one Ag adatom at the A step of Hf(0001), the step with a square microfacet | PBEsol | distance to the closest Hf atom at the foot of the step 2.83 Å | magnitude of the Hirshfeld spin moment at the step's foot 0.00 μ_B